- ZrSnO3 (R-3), 2D slab, 3 layers thick: rVV10 theoretical minimum direct band gap 3.084 eV
- NiMg2Si (P6_3/mmc), (11-20) surface, 10.2-Å-thick slab: r²SCAN (remark: doubtful) D(E) averaged from about 0.2 eV below to about 0.2 eV above EF 0.245 states/eV per atom
- double perovskite AuAgCs2Cl6 (I4/mmm): r2SCAN+D3(BJ) (remark: doubtful: it includes the strain energy of another functional's geometry) formation energy per atom -1.33 eV per atom
- Cu4Zn3 (I4/mmm), neutral Cu-on-Zn antisite (next to 10 Cu and 4 Zn), 35-atom cell, Zn-rich: HSE06 (remark: doubtful: it includes the strain energy of another functional's geometry) E_f 0.44 eV
- SnNi2Tb2 (P4/mbm), (100) surface, 7.2-Å-thick slab: PBEsol+SOC E_vac − EF 3.00 eV
- BaCF (C2/m), (010) surface, 6.5-Å-thick slab: HISS theoretical Eg 4.43 eV
- ZrTiSe3Te (Pm), Sb substituting for Te (next to 2 Ti and 1 Zr), 1 in 4: optB88-vdW (remark: doubtful: it includes the strain energy of another functional's geometry) ΔE_sub 1.13 eV
- Ni3Sn-type Pt3U: GGA-PBEsol D(E) averaged from about 0.2 eV below to about 0.2 eV above EF 1.681 states/eV per atom, spin polarisation of the electronic states near the Fermi level 68.61 %, maximum local spin moment 1.188 Bohr magnetons [observed: ordered moment = 0.02 μB (single crystal, for U, approximate, neutron diffraction)]
- CuAuSrGe2 (I-4m2), (100) surface, 8.7-Å-thick slab: HSEsol (remark: doubtful) D(E) averaged from about 0.2 eV below to about 0.2 eV above EF 0.318 states/eV per atom
- Co2MoTi3Si3 (Amm2): optPBE-vdW D(E) averaged from about 0.2 eV below to about 0.2 eV above EF 0.587 states/eV per atom
- gallium orthoniobate (GaNbO4) (C2/m): GGA-PBEsol theoretical widest gap in the density of states around EF 3.597 eV, theoretical gap between the highest occupied and lowest unoccupied levels 3.597 eV
- SnAu2In2 (P2_1/m): r2SCAN+SOC D(E) averaged from about 0.2 eV below to about 0.2 eV above EF 0.315 states/eV per atom
- SnPb4Se4Te (Cm), (010) surface, 6.5-Å-thick slab: PET-OMat-S (machine-learned potential) surface energy γ 0.39 J/m^2
- ordered Sn0.5Si2.5N4 (Pm): r²SCAN theoretical Eg 3.56 eV
- GaCaLiF6 (P312), (11-20) surface, 10.2-Å-thick slab: r²SCAN ionization energy 8.85 eV
- ZnCu2Y (Pnma): r²SCAN formation energy per atom -0.28 eV per atom